Calculated properties

Compound & System & Theory & Remark & Result \\
\hline
ABC-type thermal ALD process for Ti5Si3 on Si/Ti-terminated Ti5Si3(0001) (A = Ti(CH3CH(CH3)O)4, B = Si2Cl6, C = H2) & doses: 10 Pa for 2 s then 100 Pa for 10 s then 100 Pa for 10 s, with 5 s purges & a mean-field microkinetic model on optB88-vdW//rev-vdW-DF2 (worse than guessing on published processes) & this model missed its lab check; the model has no sink for the precursor's carbon, so any that stays limits growth; some by-products' volatility is assumed; no growth of Ti5Si3, with solid TiCl3 favoured; that may be false, as this functional puts deposition too far uphill & net growth per cycle (GPC) of Si at 100 °C 0.00 atoms/nm²; net growth per cycle (GPC) of Ti at 100 °C 0.00 atoms/nm² \\
Ti(N(CH3)2)4-then-Si3H8 thermal ALD process for TiSi on Si-terminated TiSi(210) (axes b < c < a) & doses: 10 Pa for 2 s then 100 Pa for 10 s, with 5 s purges & a mean-field microkinetic model on optB88-vdW//rev-vdW-DF2 (worse than guessing on published processes) & this model missed its lab check; growth from the precursor alone may be false; the model has no sink for the precursor's carbon, so any that stays limits growth; saturation is unsure, as dense layers rebuild the surface; no growth of TiSi, with solid C favoured; that may be false, as this functional puts deposition too far uphill; the precursor alone deposits more if its residues can form a compound & net growth per cycle (GPC) of Si at 400 °C 0.00 atoms/nm²; net growth per cycle (GPC) of Ti at 400 °C 0.00 atoms/nm² \\
TiSi2 deposited by thermal ALD (TiF4 pulse, then SiH4 pulse, then H2 pulse) on Si/Ti-terminated C54-TiSi2(131) (axes a < b < c) & doses: 10 Pa for 2 s then 100 Pa for 10 s then 100 Pa for 10 s, with 5 s purges & a mean-field microkinetic model on RPBE//rev-vdW-DF2 (worse than guessing on published processes) & this model missed its lab check; some by-products' volatility is assumed; saturation is unsure, as dense layers rebuild the surface; no growth of TiSi2; that may be false, as this functional puts deposition too far uphill & net growth per cycle (GPC) of Si at 100 °C 0.00 atoms/nm²; net growth per cycle (GPC) of Ti at 100 °C 0.00 atoms/nm²; net growth per cycle (GPC) of Si at 200 °C 0.00 atoms/nm²; net growth per cycle (GPC) of Ti at 200 °C 0.00 atoms/nm²; net growth per cycle (GPC) of Si at 300 °C 0.00 atoms/nm²; net growth per cycle (GPC) of Ti at 300 °C 0.00 atoms/nm² \\
thermal ALD of WSi2 on Si-terminated tetragonal WSi2(112) from WCl5, then SiH4, then H2 & doses: 10 Pa for 2 s then 100 Pa for 10 s then 100 Pa for 10 s, with 5 s purges & a mean-field microkinetic model on r2SCAN+rVV10//rev-vdW-DF2 (worse than guessing on published processes) & this model missed its lab check; some by-products' volatility is assumed; saturation is unsure, as dense layers rebuild the surface; no growth of WSi2; that may be false, as this functional puts deposition too far uphill; the amount may depend on the film's assumed reach & net growth per cycle (GPC) of Si at 300 °C -0.0077 atoms/nm² \\